Simulation summary

Q: What does r2SCAN give for rhombohedral Sc₂CO [R-3m]?
A: The density of states within about 0.2 eV of the Fermi energy is 0.032 states/eV per atom.